Computed values

DFT (PBEsol) run on RuNbO₄ (Cmmm, no. 65) finished: average DOS within approximately ±0.4 eV of the Fermi level = 0.654 states/eV per atom